First-principles data

compound; symmetry; case; functional; remark; result
ordered Mg₀.₅Cd₀.₅S; Pmc2₁; neutral Cd-on-Mg antisite (CdMg), 32 atoms per supercell, pure elements as reference; HSE06; -; formation energy 1.6 eV
Mg₈In₃; C2/m; (100) slab, 14.4 Å thick film; PBEsol; -; density of states within about 0.2 eV of the Fermi level 0.437 states/eV per atom
PuPt5; Cm; -; PBEsol; -; "density of states within about 0.4 eV of the Fermi level 1.710 states/eV per atom; largest spin moment on one atom 4.412 μB"
KRhO2; R-3m; -; r2SCAN; -; "lattice constant a 3.200 Å; lattice constant c 17.09 Å"
MgSiPAs; -; (010) film, about 8 Å thick ({110} on the underlying tetragonal axes), with Sb for the outermost As; PBEsol; -; "mean distance to the nearest neighbour 2.361 Å; height between the outermost atoms 7.619 Å; distance from a replaced site to the nearest atom of the rest of the film 2.452 Å"
In₂Al; C2/c; Ge-for-Al substitution (GeAl), site fraction 1/8; PBEsol; doubtful; substitution energy 0.1 eV
Hf₃MoRu₂; -; slab model of the (110) surface, ~11 Å thick; r2SCAN; -; work function 4.4 eV
Ag₃CuIn₄Te₈; P-4; -; rev-vdW-DF2; -; calculated gap between filled and empty levels 0.032 eV